* YCu2O4 in I41/a: r2SCAN meta-GGA ΔE_f -1.91 eV per atom
* AlTa(PO4)2(SO4) in Cc: r2SCAN meta-GGA (remark: signs depend on the cell's orientation) optical-phonon contribution to the Pockels tensor element r11 -1.78 pm/V, optical-phonon contribution to the Pockels tensor element r33 1.03 pm/V, optical-phonon contribution to the Pockels tensor element r23 -1.33 pm/V, optical-phonon contribution to the Pockels tensor element r13 -0.52 pm/V, optical-phonon contribution to the Pockels tensor element r42 -0.73 pm/V, optical-phonon contribution to the Pockels tensor element r21 0.46 pm/V
* lithium zinc nitride (LiZnN) in F-43m: r²SCAN with spin–orbit coupling (remark: The undoped crystal's own electrons and holes change the coefficient by 10 μV/K or more up to 10¹⁸ per cm³ at 900 K, and the second set's often at heavier doping and lower temperature too. Those values hang on the gap, and on giving electrons and holes the same relaxation time. r2SCAN usually makes a gap too narrow. HSE06 gives these bands a gap of 1.90 eV) S_undoped(600 K) with DOS scattering -841 uV/K, S_undoped(900 K) with DOS scattering -548 uV/K
* LiBeN in P21/c, conduction electrons: r²SCAN with spin–orbit coupling thermoelectric power at 600 K and a carrier density of 1e+18 cm⁻³ -519 uV/K, thermoelectric power at 600 K and a carrier density of 1e+19 cm⁻³ -323 uV/K, thermoelectric power at 600 K and a carrier density of 1e+20 cm⁻³ -143 uV/K